[r2SCAN+rVV10 shifted to the HSE06 gap] cesium neptunium sulfide (Cs3NpS4) [Cmmm]: refractive index along the a axis at 589 nm = 2.38, n (E ∥ b, λ = 589 nm) = 2.65, refractive index along the c axis at 589 nm = 1.37
[DFT (r2SCAN)] silver molybdenum oxide (Ag3Mo2O8) [Cmce]: spontaneous magnetization = 0.060 T, spin polarisation at the Fermi level = -91 %